Calculated properties

Within RPBE on rescaled rev-vdW-DF2 geometries, subsurface interstitial H under the Mo(100) surface (the most weakly bound atom of an adsorbed layer of 10.1 H atoms/nm² (8 per cell), with the others left on the surface, most stable site 2.15 to 4.3 Å deep) (remark: the same calculation in rev-vdW-DF2 missed its lab check on pure metals) is found to have an energy relative to the adsorbed state H* of 1.01 eV.
Within RPBE on rescaled rev-vdW-DF2 geometries, H occupying a subsurface interstitial site under ferromagnetic Ni(111) (the most weakly bound atom of an adsorbed layer of 14.7 H atoms/nm² (7 per cell), with the others left on the surface, most stable site 2.15 to 4.3 Å deep) (remark: the same calculation in rev-vdW-DF2 missed its lab check on pure metals) is found to have an energy relative to the adsorbed state H* of 0.57 eV.